bare monoclinic HfO2(-111), surface Hf atom (bonded to 6 O, and to C of the adsorbate; 1.1 Å below the adsorbate-free surface's top heavy atom) beside intact adsorbed CO, coverage 0.76 per nm²; HSE06 ΔSCF on r2SCAN+rVV10 geometries (remark: its lab check passed, but had no case like this; less sure for a transition metal in a compound); ΔE$_{B}$(Hf 4f7/2) relative to the substrate line: 0.29 eV